First-principles data

Task: estimate the DFT (PBEsol) result for Fe9PtPd2 (Cmmm) (+3.6% shear strain between [100] and [010]).
Answer: net magnetic moment μ 2.06 μ_B/atom

Task: estimate the DFT (PBEsol) result for HfMn6Sn6 (#191) (FM ordering).
Answer: net magnetic moment μ 0.98 μ_B/atom

Q: What does DFT (PBEsol) give for Fe2CoPd2Ni (#38)?
A: The net magnetic moment μ is 1.50 μ_B/atom.

Task: estimate the LDA (VWN) result for CaMgMn2Bi4 (#25).
Answer: net magnetic moment μ 0.00 μ_B/atom

Task: estimate the DFT (PBE) result for CuIr3Ni2 (#156).
Answer: net magnetic moment μ 0.26 μ_B/atom

Task: estimate the DFT (PBE) result for Fe3C4 (Fd-3m) (on the lattice of Fe3O4).
Answer: net magnetic moment μ 0.50 μ_B/atom

Q: What does SCAN give for BiFe2AlO6 (#146) (-2.4% (0001) biaxial strain, out-of-plane dimension fixed)?
A: The net magnetic moment μ is 0.00 μ_B/atom.

Task: estimate the r²SCAN+rVV10 result for MoReSe3Te (#156) (P = 6 GPa).
Answer: net magnetic moment μ 0.15 μ_B/atom

Task: estimate the DFT-LDA result for K2MnCoF6 (#123) (+2.4% uniaxial deformation along [100]) (remark: not the ground state).
Answer: net magnetic moment μ 0.77 μ_B/atom

Task: estimate the DFT (PBE) result for NbMoCo6 (#187).
Answer: net magnetic moment μ 0.25 μ_B/atom

Q: What does r²SCAN+rVV10 give for WVS2Te2 (#156)?
A: The net magnetic moment μ is 0.15 μ_B/atom.

Q: What does r2SCAN meta-GGA give for PbBiFeTiO6 (#44) (ε_biax = +1% in the (001) plane)?
A: The net magnetic moment μ is 0.50 μ_B/atom.

Q: What does PBE+U give for Li2MnTa2O7 (#63)?
A: The net magnetic moment μ is 0.00 μ_B/atom.

Task: estimate the r2SCAN meta-GGA result for Ca2MnCr3O9 (P21/m).
Answer: net magnetic moment μ 0.73 μ_B/atom

Task: estimate the DFT-LDA result for NiCoO2 (#166) (with the lattice vectors of PtCoO2).
Answer: net magnetic moment μ 0.00 μ_B/atom

Task: estimate the PBE+D3(BJ) result for Ti2VSnSe8 (#164) (-3.6% (0001) biaxial strain, out-of-plane dimension fixed).
Answer: net magnetic moment μ 0.07 μ_B/atom

Q: What does DFT (PBE) give for CaFe6Bi2 (#156)?
A: The net magnetic moment μ is 1.73 μ_B/atom.

Task: estimate the DFT (PBEsol) result for CoRu (P63/mmc).
Answer: net magnetic moment μ 0.60 μ_B/atom

Q: What does PBEsol+U give for SrCrO2 (#123)?
A: The net magnetic moment μ is 0.00 μ_B/atom.

Task: estimate the DFT (PBEsol) result for SrMn2BiO6 (#107) (ferromagnetic (101) sheets with alternating magnetization).
Answer: net magnetic moment μ 0.10 μ_B/atom

Task: estimate the DFT (PBE) result for VNbO4 (Cmmm) (-3% uniaxial strain along [100]).
Answer: net magnetic moment μ 0.31 μ_B/atom

Task: estimate the r2SCAN meta-GGA result for Zr2FeCo3 (#166).
Answer: net magnetic moment μ 0.83 μ_B/atom

Task: estimate the optB88-vdW result for Ca2OsO4 (#64).
Answer: net magnetic moment μ 0.12 μ_B/atom

Task: estimate the DFT (PBE) result for Co3Pt3Ni2 (#160).
Answer: net magnetic moment μ 0.94 μ_B/atom

Q: What does LAK give for HfWFe2 (#47) (with the lattice vectors of HfWRu2)?
A: The net magnetic moment μ is 0.89 μ_B/atom.

Task: estimate the r2SCAN meta-GGA result for SmTiO2S (#123).
Answer: net magnetic moment μ 1.17 μ_B/atom

Q: What does DFT (PBEsol) give for ZrFe6Ge6 (#191) (ε_biax = +2.4% in the (11-20) plane)?
A: The net magnetic moment μ is 0.71 μ_B/atom.

Q: What does DFT (PBEsol) give for Fe3NiB2 (#42)?
A: The net magnetic moment μ is 0.97 μ_B/atom.

Task: estimate the DFT (PBE) result for VMnAg5 (#8) ([010]–[001] shear strain: +3.38%) (remark: not the ground state).
Answer: net magnetic moment μ 0.97 μ_B/atom

Task: estimate the HSE06 hybrid DFT result for BaSrRu2O6 (#38) (remark: doubtful).
Answer: net magnetic moment μ 0.40 μ_B/atom

Q: What does DFT (PBEsol) give for Co2AgCu (#160) (+2% (0001) biaxial strain, out-of-plane dimension fixed)?
A: The net magnetic moment μ is 0.82 μ_B/atom.

Task: estimate the DFT (PBEsol) result for Fe2Pt3Ni3 (#99) (+2% uniaxial deformation along [001]).
Answer: net magnetic moment μ 1.16 μ_B/atom